Calculated properties

Crystal, Symmetry, Theory, Mixing enthalpy with respect to Pnma HgF₂ and Pnma CdF₂ [meV/atom]
ordered Cd₀.₂₅Hg₀.₇₅F₂, Pm, TM, 1.434